First-principles data

[HSE] Ag₄SnGe₃P₄H₁₂I₈Br₄ (P1): calculated electronic band gap = 2.26 eV
[HSE06+D3] Cd₅(SH)S₄Cl (Pmn2₁): calculated electronic band gap = 2.24 eV
[r²SCAN] Mn₄Ir₆Ga₃ (I4/mmm): calculated electronic band gap = 0.00 eV
[r²SCAN] ReAuAlSi (P4/nmm): calculated electronic band gap = 0.00 eV
[HSE] Sc₃InS₆ (R3): calculated electronic band gap = 2.41 eV
[r²SCAN] NdB₃C₃ (Pm-3n) (remark: 4f levels left out): calculated electronic band gap = 0.38 eV
[HSE] RbCa2AsI2 (P-3m1): calculated electronic band gap = 2.37 eV
[HSE] Lu2Ge2O7 (C2/m): calculated electronic band gap = 5.75 eV